DFT results

Within PBEsol, a neutral gallium vacancy in GaP (supercell size: 32 atoms) (remark: doubtful: the moment doesn't fit the electron count, so bands are partly filled on this k-mesh) is found to have a total spin magnetic moment of the cell of 1.889 μ_B and a largest single-site spin moment (m_max) of 0.150 μ_B.
Within LDA, a neutral potassium interstitial in K2AlF5 (#123) (supercell size: 32 atoms) (remark: doubtful) is found to have a total spin magnetic moment of the cell of 0.110 μ_B and a largest single-site spin moment (m_max) of 0.002 μ_B.
A neutral lithium vacancy in NaLiTaNbO6 (#146) (supercell size: 40 atoms) was studied in r2SCAN, where its total spin magnetic moment of the cell equals 0.998 μ_B and its largest single-site spin moment (m_max) equals 0.089 μ_B.
Within WC, substitutional vanadium on the hafnium site (site 1 of 2) in Hf2Si3C5 (#8) (substitution level 1/6) (remark: doubtful: the moment doesn't fit the electron count, so bands are partly filled on this k-mesh) is found to have a total spin magnetic moment of the cell of 0.750 μ_B and a largest single-site spin moment (m_max) of 0.368 μ_B.
Within r2SCAN, Sb substituting for Zn (site 2 of 2) in CdZnTe2 (P1) (1 in 8) is found to have a total spin magnetic moment of the cell of 1 μ_B and a largest single-site spin moment (m_max) of 0.326 μ_B.
Substitutional chlorine on the sulfur site (site 3 of 3) in Hf2S3Se (#156) (substitution level 1/12) was studied in PBE+D3(BJ) (remark: doubtful), where its total spin magnetic moment of the cell equals 0.294 μ_B and its largest single-site spin moment (m_max) equals 0.029 μ_B.
A neutral silicon vacancy in GeSiO4 (#20) (supercell size: 24 atoms) was studied in PBEsol, where its total spin magnetic moment of the cell equals 4 μ_B and its largest single-site spin moment (m_max) equals 0.797 μ_B.
Substitutional boron on the silicon site in quartz (SiO2) (#152) (substitution level 1/9) was studied in PBEsol, where its total spin magnetic moment of the cell equals 1 μ_B and its largest single-site spin moment (m_max) equals 0.200 μ_B.
Within PBEsol, a neutral tantalum vacancy in TaNb2N3 (#155) (24-atom supercell at -1% (0001) epitaxial strain) (remark: doubtful: the moment doesn't fit the electron count, so bands are partly filled on this k-mesh) is found to have a total spin magnetic moment of the cell of 0.780 μ_B and a largest single-site spin moment (m_max) of 0.072 μ_B.
A neutral arsenic vacancy (site 2 of 2) in In3PAs2 (#156) (supercell size: 24 atoms) was studied in HSE06 (remark: doubtful), where its total spin magnetic moment of the cell equals 0.500 μ_B and its largest single-site spin moment (m_max) equals 0.050 μ_B.
Within rev-vdW-DF2, I substituting for Te (next to 6 Ge) in Ge2SbAlTe5 (P3m1) (1 in 20) (remark: doubtful) is found to have a total spin magnetic moment of the cell of 0.071 μ_B and a largest single-site spin moment (m_max) of 0.002 μ_B.
A neutral gallium vacancy (site 2 of 2) in Sc3Ga2AlN6 (#8) (supercell size: 36 atoms) was studied in rev-vdW-DF2 (remark: doubtful), where its total spin magnetic moment of the cell equals 1.019 μ_B.
Within PBE+D3(BJ), substitutional antimony on the silicon site in beta-SiC (substitution level 1/16) (remark: doubtful) is found to have a total spin magnetic moment of the cell of 0.000 μ_B and a largest single-site spin moment (m_max) of 0.000 μ_B.
Within PBEsol, a neutral sodium vacancy in O3-NaCrO2 (#166) (supercell size: 28 atoms) (remark: not the ground state) is found to have a total spin magnetic moment of the cell of 20 μ_B and a largest single-site spin moment (m_max) of 2.774 μ_B.
A neutral C vacancy in BaC2N2S2 (C2/c) (28-atom cell) was studied in r2SCAN, where its total spin magnetic moment of the cell equals 2 μ_B.
Within PBE+D3(BJ), a neutral antimony-on-selenium antisite defect (next to 3 Bi and 3 Sb) in BiSb3Se3Te3 (#8) (supercell size: 30 atoms) (remark: doubtful) is found to have a total spin magnetic moment of the cell of 0.421 μ_B and a largest single-site spin moment (m_max) of 0.035 μ_B.
A neutral strontium vacancy in BaSr2Ti3O9 (#123) (supercell size: 30 atoms) was studied in r2SCAN, where its total spin magnetic moment of the cell equals 1.997 μ_B.
Substitutional niobium on the titanium site in HfTiO4 (#26) (substitution level 1/4) was studied in PBEsol (remark: doubtful: the moment doesn't fit the electron count, so bands are partly filled on this k-mesh), where its total spin magnetic moment of the cell equals 0.555 μ_B and its largest single-site spin moment (m_max) equals 0.145 μ_B.
Substitutional silicon on the bismuth site (site 3 of 4) in Bi4Se3Te3 (#8) (substitution level 1/12) was studied in rVV10 (remark: doubtful: the moment doesn't fit the electron count, so bands are partly filled on this k-mesh), where its total spin magnetic moment of the cell equals 0.778 μ_B and its largest single-site spin moment (m_max) equals 0.139 μ_B.
Neutral hydrogen in an interstitial position in Rb2PbCl6 (#225) (supercell size: 36 atoms) was studied in LDA (remark: doubtful: the moment doesn't fit the electron count, so bands are partly filled on this k-mesh), where its total spin magnetic moment of the cell equals 0.750 μ_B and its largest single-site spin moment (m_max) equals 0.142 μ_B.
Hg substituting for In in wurtzite InN (P63mc) (1 in 18) was studied in r2SCAN (remark: doubtful: the moment doesn't fit the electron count, so bands are partly filled on this k-mesh), where its total spin magnetic moment of the cell equals 0.851 μ_B and its largest single-site spin moment (m_max) equals 0.121 μ_B.
Within rVV10, substitutional vanadium on the zirconium site in ZrS3 (#11) (12.5% V doping, +2% biaxial strain in the (001) plane) is found to have a total spin magnetic moment of the cell of 1 μ_B and a largest single-site spin moment (m_max) of 1.031 μ_B.
A neutral Li vacancy (site 2 of 2) in Li3PS4 (I-42m) (32-atom cell) was studied in LDA (remark: doubtful: the moment doesn't fit the electron count, so bands are partly filled on this k-mesh), where its total spin magnetic moment of the cell equals 0.558 μ_B and its largest single-site spin moment (m_max) equals 0.028 μ_B.
Within PBEsol, Te substituting for I in KI (Immm) (under -2.25% of biaxial strain in the (110) plane, 25% Te) is found to have a total spin magnetic moment of the cell of 1 μ_B and a largest single-site spin moment (m_max) of 0.415 μ_B.
Within PBE, a neutral Si vacancy in willemite-II Si3N4 (I-43d) (28-atom cell) is found to have a total spin magnetic moment of the cell of 4 μ_B.
Substitutional nitrogen on the oxygen site in tetragonal ZrO2 (substitution level 1/16) was studied in r2SCAN, where its total spin magnetic moment of the cell equals 1 μ_B and its largest single-site spin moment (m_max) equals 0.545 μ_B.
A neutral nitrogen vacancy (site 4 of 4) in Mg2GeSiN4 (#7) (supercell size: 32 atoms) was studied in mBJ, where its total spin magnetic moment of the cell equals 1 μ_B and its largest single-site spin moment (m_max) equals 0.178 μ_B.
A neutral fluorine vacancy in scheelite-type CaZnF4 (supercell size: 24 atoms) was studied in PBEsol, where its total spin magnetic moment of the cell equals 1 μ_B and its largest single-site spin moment (m_max) equals 0.267 μ_B.
A neutral germanium vacancy in GeSi2N4 (#11) (supercell size: 28 atoms) was studied in AM05 (remark: doubtful: the moment doesn't fit the electron count, so bands are partly filled on this k-mesh), where its total spin magnetic moment of the cell equals 2.808 μ_B and its largest single-site spin moment (m_max) equals 0.749 μ_B.
Within PBEsol, a neutral antimony vacancy (next to 1 Al and 3 Ga) in GaAlSb2 (#156) (supercell size: 36 atoms) (remark: doubtful) is found to have a total spin magnetic moment of the cell of 0.219 μ_B and a largest single-site spin moment (m_max) of 0.016 μ_B.
Cl substituting for Se in a sheet of In2SeS (1 in 9) was studied in PBE (remark: doubtful), where its total spin magnetic moment of the cell equals 0.500 μ_B and its largest single-site spin moment (m_max) equals 0.019 μ_B.
Within LDA, substitutional indium on the titanium site in cubic SrTiO3 (#221) (25% In-doped) (remark: doubtful) is found to have a total spin magnetic moment of the cell of 0.000 μ_B and a largest single-site spin moment (m_max) of 0.000 μ_B.